Simulation summary

Compound	Space group	Theory	Remark	E_f [eV per atom]
monoclinic Ag3Br3Cl2	Cm, No. 8	PBEsol	-	-0.41
orthorhombic CaIrGa4	Pmma, No. 51	r2SCAN+SOC	doubtful: it includes the strain energy of another functional's geometry	-0.55